Simulation summary

O-deficient site (V_O) with added H close to the a-SiO<sub>2</sub>/a-InGaZnO<sub>4</sub> interface, in the amorphous SiO<sub>2</sub>, 5.6 Å away from interface 1
functional: r²SCAN
remark: one site in one model; the passivant doesn't stay bonded at the defect; an unsure charge correction; its depth differs with its charge; not checked against measurements
E<sub>bind</sub> (> 0 if bound) relative to interstitial H 4.1 Å into amorphous SiO<sub>2</sub>, E<sub>F</sub> at VBM (a-InGaZnO<sub>4</sub>): 0.78 eV